Computed values

Calculations on a surface Si atom (bonded to 3 Si, and to N of the adsorbate; 0.3 Å below the adsorbate-free surface's top heavy atom; one of 2 alike) beside intact adsorbed Ta(NMe2)5 on p(2×2) asymmetric-dimer reconstruction of clean Si(100) (coverage 0.85 per nm²) with PBEsol ΔSCF on r2SCAN+rVV10 geometries (remark: its lab check passed, but had no case like this; partly dissociated, with a bond stretched by over 18%; at best metastable, as a reacted form is lower) yield a core-level Si 2p3/2 binding energy (from the vacuum level of the adsorbate-free surface, calibrated to one measured line) of 104.96 eV and a core-level Si 2p3/2 binding-energy shift (relative to the substrate's own line) of 0.62 eV.
With RPBE//rev-vdW-DF2, we obtain for CH3CCHCCH3 on Al-terminated θ-CuAl2(001) (remark: the same calculation in rev-vdW-DF2 missed its lab check) a formation energy (against CH4(g) and H2(g)) of 5.62 eV.
With r2SCAN-D4//ωB97X-D3(BJ), we obtain for the dissociation of CoCl2Br into CoClBr and Cl in the gas phase (remark: not checked against measurements) a bond dissociation energy at 0 K of 2.57 eV.
Calculations on the reaction MoOF4 → MoOF3* + F* on wurtzite-type CoO(0001) surface with a bridging OH coverage of 5.7 nm⁻² (model of the native oxide of Co) (1.40 nm² cell, gas at 10 Pa) with transition-state theory on rev-vdW-DF2//r2SCAN+rVV10 (remark: this method missed its lab check on sticking probabilities; a higher saddle may lie on the way; includes a rearrangement of the surface; other bonds change too; the product can fall back, so it assumes a further step that takes 1 s; this method nearly closes the oxide's gap) yield a log10 of the net rate per site in s⁻¹, ignoring competing reactions (150 °C) of -1.2, a log10 of the net rate per site in s⁻¹, ignoring competing reactions (250 °C) of -0.9, a log10 of the net rate per site in s⁻¹, ignoring competing reactions (350 °C) of -0.7 and a log10 of the net rate per site in s⁻¹, ignoring competing reactions (450 °C) of -0.5.
With PBEsol with a finer k-mesh on r2SCAN+rVV10 geometries, we obtain for a wurtzite Al0.67Sc0.33N(0001) thin-film capacitor with its top and bottom Pt(111) electrodes shorted together (8 cation planes thick, ordered alloy with zigzag chains of the rarer cation, fcc Pt strained to fit the film, abrupt single-domain model, with 2/3 N added for each outermost cation at its top interface, polarized toward the top interface) (remark: not checked against measurements; includes any change in the interface's reconstruction) an energy change from the stoichiometric interface (relative to N2 at 0 K, uncorrected) of 0.49 eV per N added.
Calculations on an isolated pair of neutral Cr and Ta atoms (lowest electronic state found, relative to the separate atoms) with scalar-relativistic ωB97M-V (remark: not checked against measurements) yield an interaction energy (0.3 Å apart) of 9698.7 eV, an interaction energy (0.35 Å apart) of 6452.0 eV, an interaction energy (0.4 Å apart) of 4379.9 eV, an interaction energy (0.45 Å apart) of 3041.8 eV, an interaction energy (0.5 Å apart) of 2168.6 eV and an interaction energy (0.6 Å apart) of 1170.7 eV.
With LAK on r2SCAN geometries, we obtain for an In atom (neighbours O at 2.10, 2.15, 2.23, 2.32 and 2.50 Å; H at 1.77 Å; nearest metal Zn at 2.78 Å; 1.77 Å from the defect) at an O vacancy holding one H (charge -1; as H on metal; the missing O was bonded to 2 In and 1 Ga; nearest metals Ga at 1.7 Å, In at 1.8 Å, In at 2.2 Å, Ga at 3.3 Å and Zn at 3.5 Å) in a-InGaZnO4 cooled at a rate of 3 × 10¹² K/s (remark: such values missed their lab check, which had only other elements; a learned potential made the glass; it may ionize in a larger cell; metals trap two of the electrons, and in HSE06 such forms are almost never as stable as charge +1) a quadrupole coupling C_Q of ¹¹⁵In of 284 MHz and a field-gradient asymmetry η of 0.59.
Calculations on the gas-phase electron-impact dissociative ionization P(O)H2 + e⁻ → O⁺ + PH2 + 2e⁻ with CCSD(T)//ωB97X-D3(BJ) (remark: not checked against measurements) yield a thermochemical threshold energy at 0 K of 18.06 eV.
With harmonic transition-state theory on RPBE//rev-vdW-DF2, we obtain for the splitting of adsorbed HfCl4 into adsorbed HfCl3 and one chlorine adatom on the silicon-terminated (210) face of HfSi (axis lengths b < c < a) a log10 of the forward rate constant in s⁻¹ (200 °C) of 8.0, a log10 of the forward rate constant in s⁻¹ (300 °C) of 8.8, a log10 of the forward rate constant in s⁻¹ (400 °C) of 9.4, a log10 of the backward rate constant in s⁻¹ (300 °C, per site at unit coverages) of 5.9 and a log10 of the reaction probability per collision from the gas (300 °C) of -0.2.
With HSE06 hybrid DFT, we obtain for the Pd-Bi compound PdBi (P21/c, no. 14) (r2SCAN structure, axes a < c < b) a product ρλ of resistivity and mean free path (constant mean free path, from the conductivity's mean over directions) of 14.7 ×10⁻¹⁶ Ω m².
With rev-vdW-DF2, we obtain for surface-bound H2O on aluminum-terminated Al3Ti(110) (remark: this method missed its lab check) an adsorption energy (negative if bound) of -0.51 eV.
Calculations on solid Al(C5H7O3)3 (C5H7O3 has SMILES COC(=O)C=C(C)[O-]) (molecular crystal, space group P-1, 2 formula units per primitive cell) with PBE0-D4//rev-vdW-DF2 (remark: the same calculation in rev-vdW-DF2 missed its lab check on differences between like compounds) yield a static sublimation energy (no vibrations) of 129.3 kJ/mol, a sublimation enthalpy at 298 K of 124.3 kJ/mol and a D4 dispersion part of the static sublimation energy of 128.9 kJ/mol.
With r2SCAN+rVV10, we obtain for N_O point defect in suspended monolayer SnO (remark: a lower bound, as the guest's own compounds aren't counted; not checked against measurements) a formation energy when neutral (Sn-rich, with N from N2 gas) of 1.55 eV and a formation energy when neutral (O-rich, with N from N2 gas) of 4.18 eV.
With r2SCAN meta-GGA, we obtain for an O atom (bonded to 2 Ga and 1 Zn; 3.18 Å from the defect) at an O vacancy holding one H (charge +1; as H on metal; the missing O was bonded to 3 Ga; nearest metals Ga at 1.7 Å, Ga at 2.0 Å, Ga at 2.7 Å, Zn at 3.2 Å and Zn at 3.2 Å) in a-Ga-Zn-O (cation ratio Ga:Zn = 1:1) (remark: such values missed their lab check; a learned potential made the glass) a quadrupole coupling C_Q of ¹⁷O of 4.74 MHz and a field-gradient asymmetry η of 0.68.
With PBE0-D3(BJ)/SMD//B3LYP-D4, we obtain for the oxidation of the Ge–Si bond in the SiGe cluster model Ge(SiH3)(OH)2-SiH3 by Br2 in aqueous solution (3 further explicit waters, etchant at 1 mol/L, one-step oxidation) (remark: this method missed its lab check) a Gibbs energy of the reactant complex relative to the separated reactants (25 °C) of 20.4 kJ/mol, a Gibbs energy of the transition state relative to the separated reactants (Ge-Br forms, Si-Br forms, Ge-Si breaks and Br-Br breaks, 25 °C) of 59.8 kJ/mol and a Gibbs energy of the product complex relative to the separated reactants (25 °C) of -279.9 kJ/mol.
Calculations on the reaction GeH3SiH3(g) + H* → GeH3* + SiH4(g) (exchange with a surface group; the molecule's Ge atom gives one of its own H atoms to the leaving group, and takes the surface's) at a surface Ge atom next to Ge on H-covered Si(001)-2×1 (2.36 nm² cell) with transition-state theory on r2SCAN+rVV10 (remark: not checked against measurements) yield a log10 of the rate of crossing the barrier in s⁻¹ (from the gas at 1 Torr, per free site, 400 °C) of -6.7, a log10 of the rate of crossing the barrier in s⁻¹ (from the gas at 1 Torr, per free site, 600 °C) of -4.5, a log10 of the rate of crossing the barrier in s⁻¹ (from the gas at 1 Torr, per free site, 800 °C) of -3.0, a log10 of the rate of crossing the barrier in s⁻¹ (from the gas at 1 Torr, per free site, 1000 °C) of -2.0, a log10 of the rate constant of crossing the barrier in s⁻¹ (from the adsorbed state, 400 °C) of 2.2 and a log10 of the rate constant of crossing the barrier in s⁻¹ (from the adsorbed state, 600 °C) of 4.8.
Calculations on a single gas-phase pair of neutral H and Ru atoms (lowest electronic state found, head-on collision, by centre-of-mass energy) with scalar-relativistic ωB97M-V (remark: not checked against measurements) yield a distance of closest approach (at 1 eV) of 1.106 Å, a distance of closest approach (at 3 eV) of 1.034 Å, a distance of closest approach (at 10 eV) of 0.889 Å, a distance of closest approach (at 30 eV) of 0.712 Å, a distance of closest approach (at 100 eV) of 0.512 Å and a distance of closest approach (at 300 eV) of 0.3422 Å.
With RPBE ΔSCF on r2SCAN+rVV10 geometries, we obtain for a surface Al atom (bonded to 6 Ru and 3 Al, and to Cl of the adsorbate; level with the adsorbate-free surface's top heavy atom; one of 2 alike) beside reacted Cl2 (split into 2 × Cl (on Al and Ru)) on bare RuAl (110) substrate (coverage 1.00 per nm²) (remark: its lab check passed, but had no case like this; its calibration, in a metal, may not carry over; other products may be lower) a core-level Al 2p3/2 binding energy (from the Fermi level, calibrated to one measured line) of 72.38 eV.
Calculations on a 3-atom Sn cluster on monolayer WSe2 (lowest heaped or upright form) with r2SCAN+rVV10 yield a shortest Sn-Sn distance within the cluster of 2.71 Å, a shortest distance to a surface Se atom of 2.99 Å, a net Bader charge on the cluster of 0.20 e, a net Hirshfeld spin moment on the cluster of 0.0 μB and an adhesion energy against the free cluster frozen in this shape (positive if bound) of 0.83 eV.
With HSE06 on r2SCAN+rVV10 geometries, we obtain for Al0.75Sc0.25N:O in the held-flat layered hexagonal structure, O on 6.25% of anion sites, compensating cation vacancies on 2.08% of cation sites (stress-free, one quasi-random Al35Sc12N45O3 cell) (remark: not checked against measurements) a highest filled level relative to the wurtzite phase's (aligned at the anions) of 0.99 eV and a lowest empty level relative to the wurtzite phase's (aligned at the anions) of -0.26 eV.
Calculations on an isolated pair of neutral P and Ca atoms (lowest electronic state found, the interaction energy over the bare nuclei's repulsion) with scalar-relativistic r2SCAN (remark: not checked against measurements) yield a screening function (0.15 Å apart) of 0.366, a screening function (0.2 Å apart) of 0.280, a screening function (0.25 Å apart) of 0.222, a screening function (0.3 Å apart) of 0.184, a screening function (0.35 Å apart) of 0.149 and a screening function (0.4 Å apart) of 0.120.
Calculations on Bi_Hf in monoclinic hafnium oxide (P21/c, no. 14) (net spin 1 μB at charge 0 and 0 μB at charge -1) with HISS (remark: one charge is never the lowest (negative U); such barriers missed their lab check, and real ones can be far lower) yield a classical capture barrier from the configuration-coordinate curves (electron capture at charge 0) of 2.00 eV and a Marcus capture barrier (electron capture at charge 0) of 2.30 eV.
Calculations on the gas-phase reaction ZrCl3(OiPr) → ZrCl3(OH) + propene with ωB97M-V//PBE0-D3(BJ) in PySCF (remark: not checked against measurements) yield a reaction enthalpy at 298 K of 79.6 kJ/mol.
With transition-state theory on r2SCAN+rVV10, we obtain for the reaction CoCp2 → C10H9Co* + H* (by C-H scission; CoCp2 = bis(cyclopentadienyl)cobalt) on clean cobalt (0001) surface (0.84 nm² cell, gas at 10 Pa) (remark: this method missed its lab check on sticking probabilities; crowded by its periodic images; the adsorbed molecule has a nearly broken bond; with estimated vibrations) a log10 of the prefactor of the reaction from the adsorbed state in s⁻¹ (250 °C) of 12.9 and a log10 of the rate constant of the reaction from the adsorbed state in s⁻¹ (250 °C) of 4.3.